Simulation summary

TaWSe (P4/nmm) was studied in PBEsol, harmonic, where its lowest optical phonon at Γ (negative if imaginary) by PBEsol equals 55 cm⁻¹, its highest phonon at Γ without the LO shift by PBEsol equals 208 cm⁻¹, its lowest phonon among the waves that double the cell (negative if imaginary) by PBEsol equals 7 cm⁻¹, its most imaginary phonon (negative, or 0 if there is none) by PBEsol equals 0 cm⁻¹, its top of the phonon spectrum by PBEsol equals 208 cm⁻¹ and its mean phonon frequency by PBEsol equals 137 cm⁻¹. Within PBEsol, harmonic, tetragonal Au2Pb5Tb (P4/nmm) is found to have a lowest optical phonon at Γ (negative if imaginary) by PBEsol of 13 cm⁻¹, a highest phonon at Γ without the LO shift by PBEsol of 135 cm⁻¹, a lowest phonon among the waves that double the cell (negative if imaginary) by PBEsol of 7 cm⁻¹, a most imaginary phonon (negative, or 0 if there is none) by PBEsol of 0 cm⁻¹, a top of the phonon spectrum by PBEsol of 152 cm⁻¹ and a mean phonon frequency by PBEsol of 63 cm⁻¹. Within PBEsol, harmonic, Pd3Sb (Fm-3m) is found to have a lowest optical phonon at Γ (negative if imaginary) by PBEsol of 131 cm⁻¹, a highest phonon at Γ without the LO shift by PBEsol of 186 cm⁻¹, a lowest phonon among the waves that double the cell (negative if imaginary) by PBEsol of -49 cm⁻¹, a most imaginary phonon (negative, or 0 if there is none) by PBEsol of -49 cm⁻¹ and a top of the phonon spectrum by PBEsol of 197 cm⁻¹. Within PBEsol, harmonic, Hf6Rh16Si7 (Fm-3m) is found to have a lowest optical phonon at Γ (negative if imaginary) by PBEsol of 52 cm⁻¹, a highest phonon at Γ without the LO shift by PBEsol of 392 cm⁻¹, a lowest phonon among the waves that double the cell (negative if imaginary) by PBEsol of 59 cm⁻¹, a most imaginary phonon (negative, or 0 if there is none) by PBEsol of 0 cm⁻¹, a top of the phonon spectrum by PBEsol of 393 cm⁻¹ and a mean phonon frequency by PBEsol of 187 cm⁻¹. orthorhombic F4HgPb (Fddd) was studied in PBEsol, harmonic, where its lowest optical phonon at Γ (negative if imaginary) by PBEsol equals 32 cm⁻¹, its highest phonon at Γ without the LO shift by PBEsol equals 348 cm⁻¹, its lowest phonon among the waves that double the cell (negative if imaginary) by PBEsol equals -26 cm⁻¹, its most imaginary phonon (negative, or 0 if there is none) by PBEsol equals -26 cm⁻¹ and its top of the phonon spectrum by PBEsol equals 356 cm⁻¹. CsIBr (I4/mmm) was studied in PBEsol, harmonic, where its lowest optical phonon at Γ (negative if imaginary) by PBEsol equals 16 cm⁻¹, its highest phonon at Γ without the LO shift by PBEsol equals 175 cm⁻¹, its lowest phonon among the waves that double the cell (negative if imaginary) by PBEsol equals 6 cm⁻¹, its most imaginary phonon (negative, or 0 if there is none) by PBEsol equals 0 cm⁻¹, its top of the phonon spectrum by PBEsol equals 176 cm⁻¹ and its mean phonon frequency by PBEsol equals 62 cm⁻¹. Within PBEsol, harmonic, SrHfO3 (Imma) is found to have a lowest optical phonon at Γ (negative if imaginary) by PBEsol of 74 cm⁻¹, a highest phonon at Γ without the LO shift by PBEsol of 808 cm⁻¹, a lowest phonon among the waves that double the cell (negative if imaginary) by PBEsol of -66 cm⁻¹, a most imaginary phonon (negative, or 0 if there is none) by PBEsol of -66 cm⁻¹ and a top of the phonon spectrum by PBEsol of 809 cm⁻¹. hexagonal Ca2GeZn3 (P6/mmm) was studied in PBEsol, harmonic, where its lowest optical phonon at Γ (negative if imaginary) by PBEsol equals 88 cm⁻¹, its highest phonon at Γ without the LO shift by PBEsol equals 228 cm⁻¹, its lowest phonon among the waves that double the cell (negative if imaginary) by PBEsol equals -52 cm⁻¹, its most imaginary phonon (negative, or 0 if there is none) by PBEsol equals -52 cm⁻¹ and its top of the phonon spectrum by PBEsol equals 235 cm⁻¹.